monoclinic tantalum telluride (Ta₆Te) (C2/c) | SevenNet-l3i5 (machine-learned potential) | arithmetic mean of the Voigt and Reuss shear moduli 33.97 GPa | modulus of elasticity (Hill average) 94.80 GPa | ν (Hill average) 0.395 | polycrystalline longitudinal sound velocity 3.697 km/s | vt (polycrystal) 1.539 km/s | ΘD (elastic) 190.8 K
Pb3Si6C (Imm2) | PET-OMAD-S (machine-learned potential) | arithmetic mean of the Voigt and Reuss shear moduli 23.96 GPa | modulus of elasticity (Hill average) 64.26 GPa | ν (Hill average) 0.341 | polycrystalline longitudinal sound velocity 4.114 km/s | vt (polycrystal) 2.021 km/s | ΘD (elastic) 238.6 K
monoclinic ClISr (C2/m) | r2SCAN+D3(BJ) | arithmetic mean of the Voigt and Reuss shear moduli 8.96 GPa | modulus of elasticity (Hill average) 23.75 GPa | ν (Hill average) 0.325
monoclinic cesium potassium silver carbide (CsK₂Ag₃C₆) (C2/m) | MACE-MPA-0 (machine-learned potential) | arithmetic mean of the Voigt and Reuss shear moduli 14.76 GPa | modulus of elasticity (Hill average) 38.59 GPa | ν (Hill average) 0.307 | polycrystalline longitudinal sound velocity 4.114 km/s | vt (polycrystal) 2.171 km/s | ΘD (elastic) 241.4 K
monoclinic ordered Ta₀.₅Nb₀.₅W₂ (C2/m) | PET-MAD-S 1.6 (machine-learned potential) | arithmetic mean of the Voigt and Reuss shear moduli 96.98 GPa | modulus of elasticity (Hill average) 249.9 GPa | ν (Hill average) 0.289 | polycrystalline longitudinal sound velocity 4.402 km/s | vt (polycrystal) 2.400 km/s | ΘD (elastic) 312.5 K
SrGaP2O8 (C2/m) | MACE-MPA-0 (machine-learned potential) | arithmetic mean of the Voigt and Reuss shear moduli 31.35 GPa | modulus of elasticity (Hill average) 80.63 GPa | ν (Hill average) 0.286 | polycrystalline longitudinal sound velocity 5.389 km/s | vt (polycrystal) 2.951 km/s | ΘD (elastic) 413.0 K
EuI3O9 (P21/c) | r²SCAN | arithmetic mean of the Voigt and Reuss shear moduli 24.71 GPa | modulus of elasticity (Hill average) 60.73 GPa | max. atomic spin moment ms 6.045 μ_B | ν (Hill average) 0.229 | polycrystalline longitudinal sound velocity 3.511 km/s | vt (polycrystal) 2.082 km/s
cubic rhodium gallium carbide (Rh₃GaC) (Pm3̄m) | GGA-PBEsol | arithmetic mean of the Voigt and Reuss shear moduli 85.75 GPa | modulus of elasticity (Hill average) 230.7 GPa | single-crystal elastic constant C11 412.2 GPa | single-crystal elastic constant C12 166.1 GPa | single-crystal elastic constant C44 67.11 GPa | ν (Hill average) 0.345
trigonal zirconium platinum nickel silicide (Zr₃Pt₂NiSi₃) (P3m1) | PET-OMat-S (machine-learned potential) | arithmetic mean of the Voigt and Reuss shear moduli 71.73 GPa | modulus of elasticity (Hill average) 186.5 GPa | single-crystal elastic constant C11 252.5 GPa | single-crystal elastic constant C12 110.2 GPa | single-crystal elastic constant C13 105.9 GPa | single-crystal elastic constant C33 251.3 GPa
monoclinic lanthanum indium germanide (La₃In₄Ge₂) (C2/m) | MACE-MPA-0 (machine-learned potential) | arithmetic mean of the Voigt and Reuss shear moduli 29.11 GPa | modulus of elasticity (Hill average) 74.01 GPa | ν (Hill average) 0.271 | polycrystalline longitudinal sound velocity 3.722 km/s | vt (polycrystal) 2.085 km/s | ΘD (elastic) 227.2 K
triclinic ordered HgSn₀.₅Ge₀.₅Sb₁.₅P₀.₅ (P1) | PET-MAD-S 1.6 (machine-learned potential) | arithmetic mean of the Voigt and Reuss shear moduli 19.39 GPa | modulus of elasticity (Hill average) 51.20 GPa | ν (Hill average) 0.320 | polycrystalline longitudinal sound velocity 3.310 km/s | vt (polycrystal) 1.702 km/s | ΘD (elastic) 181.3 K
tetragonal Sb₄Sc₅Se (I4/m) | PET-OMAD-S (machine-learned potential) | arithmetic mean of the Voigt and Reuss shear moduli 40.10 GPa | modulus of elasticity (Hill average) 100.9 GPa | single-crystal elastic constant C11 154.0 GPa | single-crystal elastic constant C12 37.25 GPa | single-crystal elastic constant C13 17.75 GPa | single-crystal elastic constant C33 172.0 GPa
rhombohedral ordered Cd₀.₃₇₅Hg₀.₁₂₅Zn₀.₅Te (R3m) | PET-OMat-S (machine-learned potential) | arithmetic mean of the Voigt and Reuss shear moduli 16.09 GPa | modulus of elasticity (Hill average) 42.15 GPa | single-crystal elastic constant C11 60.69 GPa | single-crystal elastic constant C12 25.57 GPa | single-crystal elastic constant C13 22.52 GPa | single-crystal elastic constant C33 70.65 GPa
monoclinic lead cobalt fluoride (PbCoF₄) (C2/m) | SevenNet-0 (machine-learned potential) | arithmetic mean of the Voigt and Reuss shear moduli 18.43 GPa | modulus of elasticity (Hill average) 47.27 GPa | ν (Hill average) 0.282 | polycrystalline longitudinal sound velocity 3.194 km/s | vt (polycrystal) 1.760 km/s | ΘD (elastic) 232.2 K
monoclinic Ge₃Nb₂Si₃Zr (C2) | SevenNet-l3i5 (machine-learned potential) | arithmetic mean of the Voigt and Reuss shear moduli 78.92 GPa | modulus of elasticity (Hill average) 196.1 GPa | ν (Hill average) 0.242 | polycrystalline longitudinal sound velocity 5.923 km/s | vt (polycrystal) 3.455 km/s | ΘD (elastic) 451.2 K
orthorhombic Ca-Rh-In compound Ca₄RhIn₃ (Pmm2) | SevenNet-l3i5 (machine-learned potential) | arithmetic mean of the Voigt and Reuss shear moduli 11.78 GPa | modulus of elasticity (Hill average) 31.60 GPa | ν (Hill average) 0.341 | polycrystalline longitudinal sound velocity 3.314 km/s | vt (polycrystal) 1.629 km/s | ΘD (elastic) 178.5 K
tetragonal Zr-Fe-Cu compound Zr₄FeCu₃ (P4/mmm) | SevenNet-0 (machine-learned potential) (remark: doubtful: it relaxed to a cell whose proportions differ from the given one's by over 8%) | arithmetic mean of the Voigt and Reuss shear moduli 24.07 GPa | modulus of elasticity (Hill average) 67.87 GPa | single-crystal elastic constant C11 146.3 GPa | single-crystal elastic constant C12 120.6 GPa | single-crystal elastic constant C13 112.0 GPa | single-crystal elastic constant C33 146.1 GPa
trigonal titanium cobalt nickel silicide (TiCo₂NiSi₅) (P3m1) | MACE-MPA-0 (machine-learned potential) | arithmetic mean of the Voigt and Reuss shear moduli 53.24 GPa | modulus of elasticity (Hill average) 144.2 GPa | single-crystal elastic constant C11 246.7 GPa | single-crystal elastic constant C12 121.7 GPa | single-crystal elastic constant C13 119.5 GPa | single-crystal elastic constant C33 267.5 GPa
rhombohedral bismuth lanthanum gallium oxide (Bi₂LaGaO₆) (R3) | MACE-MPA-0+D3(BJ) (machine-learned potential) | arithmetic mean of the Voigt and Reuss shear moduli 13.91 GPa | modulus of elasticity (Hill average) 39.78 GPa | single-crystal elastic constant C11 152.0 GPa | single-crystal elastic constant C12 131.3 GPa | single-crystal elastic constant C13 58.14 GPa | single-crystal elastic constant C33 107.4 GPa
L21 Fe₂SnTi | r²SCAN | arithmetic mean of the Voigt and Reuss shear moduli 127.0 GPa | modulus of elasticity (Hill average) 315.8 GPa | single-crystal elastic constant C11 371.8 GPa | single-crystal elastic constant C12 120.8 GPa | single-crystal elastic constant C44 128.1 GPa
monoclinic ordered AgSn₁.₅Ge₀.₅Te₃ (C2/m) | PET-OMAD-S (machine-learned potential) | arithmetic mean of the Voigt and Reuss shear moduli 22.10 GPa | modulus of elasticity (Hill average) 57.95 GPa | ν (Hill average) 0.311 | polycrystalline longitudinal sound velocity 3.345 km/s | vt (polycrystal) 1.751 km/s | ΘD (elastic) 194.2 K
Ir7Sn (Fm-3m) | PET-MAD-S 1.6 (machine-learned potential) | arithmetic mean of the Voigt and Reuss shear moduli 158.4 GPa | modulus of elasticity (Hill average) 399.9 GPa | single-crystal elastic constant C11 441.7 GPa | single-crystal elastic constant C12 199.9 GPa | single-crystal elastic constant C44 189.8 GPa | ν (Hill average) 0.262
NaHgF3 (R3c) | GGA-PBEsol | arithmetic mean of the Voigt and Reuss shear moduli 14.33 GPa | modulus of elasticity (Hill average) 38.91 GPa | single-crystal elastic constant C11 75.26 GPa | single-crystal elastic constant C12 47.14 GPa | single-crystal elastic constant C13 35.63 GPa
orthorhombic La-Ni-Sn compound La₂NiSn (Pnma) | SevenNet-0 (machine-learned potential) (remark: doubtful: it relaxed to a cell whose proportions differ from the given one's by over 8%) | arithmetic mean of the Voigt and Reuss shear moduli 10.35 GPa | modulus of elasticity (Hill average) 28.84 GPa | ν (Hill average) 0.393 | polycrystalline longitudinal sound velocity 2.966 km/s | vt (polycrystal) 1.245 km/s | ΘD (elastic) 137.6 K
Ni3Li (Pmm2) | PET-OMat-S (machine-learned potential) | arithmetic mean of the Voigt and Reuss shear moduli 62.33 GPa | modulus of elasticity (Hill average) 162.2 GPa | ν (Hill average) 0.301 | polycrystalline longitudinal sound velocity 5.574 km/s | vt (polycrystal) 2.974 km/s | ΘD (elastic) 447.8 K
ZnHg4Se2Te3 (I-4m2) | SG4 | arithmetic mean of the Voigt and Reuss shear moduli 14.80 GPa | modulus of elasticity (Hill average) 40.13 GPa | single-crystal elastic constant C11 71.40 GPa | single-crystal elastic constant C12 27.45 GPa | single-crystal elastic constant C13 40.56 GPa | single-crystal elastic constant C33 57.92 GPa
rhombohedral SeTe₂Ti₃ (R32), on the lattice of Zr3Te2Se | PET-OMat-S (machine-learned potential) | arithmetic mean of the Voigt and Reuss shear moduli 40.83 GPa | modulus of elasticity (Hill average) 94.09 GPa | single-crystal elastic constant C11 83.02 GPa | single-crystal elastic constant C12 12.01 GPa | single-crystal elastic constant C13 24.98 GPa | single-crystal elastic constant C33 129.8 GPa
orthorhombic silver copper indium sulfide (AgCuIn₂S₄) (Ama2) | MACE-MPA-0 (machine-learned potential) | arithmetic mean of the Voigt and Reuss shear moduli 17.54 GPa | modulus of elasticity (Hill average) 47.33 GPa | highest Gamma-point phonon wavenumber of the calculated cell 321.4 cm^-1 | energy relative to the ordered I4̄2m structure 28.00 meV/atom | ν (Hill average) 0.349 | polycrystalline longitudinal sound velocity 4.024 km/s
cubic RbCdCl₃ (rubidium cadmium chloride) (Pm3̄m), on the lattice of RbMnCl3 | r²SCAN | arithmetic mean of the Voigt and Reuss shear moduli 21.41 GPa | modulus of elasticity (Hill average) 57.42 GPa | single-crystal elastic constant C11 110.7 GPa | single-crystal elastic constant C12 34.82 GPa | single-crystal elastic constant C44 14.32 GPa | ν (Hill average) 0.341
cubic Cu₃PS₄ (copper thiophosphate) (P4̄3m) | GAM | arithmetic mean of the Voigt and Reuss shear moduli 26.58 GPa | modulus of elasticity (Hill average) 69.08 GPa | single-crystal elastic constant C11 85.12 GPa | single-crystal elastic constant C12 43.52 GPa | single-crystal elastic constant C44 31.32 GPa
Pd9Ni2S (P4/mmm) | MACE-MPA-0 (machine-learned potential) | arithmetic mean of the Voigt and Reuss shear moduli 40.27 GPa | modulus of elasticity (Hill average) 110.6 GPa | single-crystal elastic constant C11 184.0 GPa | single-crystal elastic constant C12 133.3 GPa | single-crystal elastic constant C13 125.3 GPa | single-crystal elastic constant C33 169.9 GPa
orthorhombic P₄SY₅ (Immm) | PET-OMat-S (machine-learned potential) | arithmetic mean of the Voigt and Reuss shear moduli 57.06 GPa | modulus of elasticity (Hill average) 139.6 GPa | ν (Hill average) 0.223 | polycrystalline longitudinal sound velocity 6.009 km/s | vt (polycrystal) 3.587 km/s | ΘD (elastic) 418.8 K